Computed values

crystal; symmetry; system; functional; remark; result
orthorhombic Ni₃Sb; -; with b the longer of the a and b axes; PBEsol + Boltzmann transport; the same calculation in r2SCAN missed its lab check; "electron-phonon resistivity at 295 K along [100] 8.39 uOhm cm; phonon-limited electrical resistivity along b at 295 K 15.0 uOhm cm; c-axis phonon-limited resistivity at 295 K 11.3 uOhm cm; orientationally averaged phonon-limited resistivity at 295 K 10.9 uOhm cm"
aqueous oxidation of the Si-Si bond of SiH(OH)-SiH2 in the ring SiH(OH)(SiH2)4 (a cluster model of amorphous silicon) by HO2⁻; -; 3 additional explicit water molecules, 1 M etchant, stepwise oxidation; PBE0-D3(BJ)/SMD//B3LYP-D4; this method missed its lab check; "Gibbs free energy barrier at 25 °C (largest rise from the reactants or any preceding minimum) 33.7 kJ mol⁻¹; log10(k_Eyring/s⁻¹) per bond at 25 °C with 1 mol/L etchant 6.9"
MoSi2; I4/mmm; Nb on Mo's site; DFT (PBEsol); not checked against measurements; "formation energy relative to the most stable Nb site in the extreme Mo-rich limit, where a native defect has zero formation energy 1.20 eV; formation energy relative to the most stable Nb site in the extreme Si-rich limit, where a native defect has zero formation energy 0.00 eV; E_f − E_f,min for Nb sites at mid-range chemical potentials 0.00 eV"
W(NO)⁻ + CO channel of dissociative attachment to W(CO)(NO) in the gas phase; -; -; CCSD(T)//ωB97X-D3(BJ); "not checked against measurements; some of this molecule's thresholds have a large triples correction; spin-contaminated; a ground state's spin is unsure"; thermochemical onset at 0 K -0.31 eV
WN; Pm3̄m; Cu impurity, chemical-potential range limited by precipitation of the pure elements or by vacancies forming spontaneously, without other compounds as competing phases; PBEsol on r²SCAN geometries; "not checked against measurements; this route is in doubt"; "activation energy for interstitial diffusion at equilibrium under W-rich conditions, referenced to the most stable site 4.20 eV; activation energy for interstitial diffusion at equilibrium under N-rich conditions, referenced to the most stable site 4.43 eV"
Cl on O's site in amorphous InGaZnO4; -; at an O site originally bonded to Ga at 1.93 Å, Zn at 1.95 Å, Ga at 1.97 Å, Fermi level at the conduction band minimum, against ½Cl2 and ½O2; r2SCAN meta-GGA; "a learned potential made the glass; not checked against measurements; one site in one model; includes a lasting rearrangement of the glass"; E_f (q = -1) 2.96 eV
HCOOH adsorbed on Mo(110) precovered with 1.7 PhEt per nm²; -; 1.75 nm² cell, PhEt: ethylbenzene; rev-vdW-DF2; "this method missed its lab check on clean surfaces; the search may have missed a lower arrangement of the layer; the clean surface's cell may differ in width"; change in adsorption energy relative to the clean surface (positive = weaker binding) -0.02 eV
S-covered Cu(111) at a coverage of 13.7 S atoms/nm², starting from the clean surface; -; reaction 1/2 S2(g) → S(surface), 0.66 nm² surface cell; r²SCAN+rVV10; "this method missed its lab check; a rebuilt layer, which a real surface needn't reach"; "coverage-averaged reaction energy, 0 → this coverage -1.64 eV; average reaction energy from 9.1 per nm² to this coverage -1.21 eV"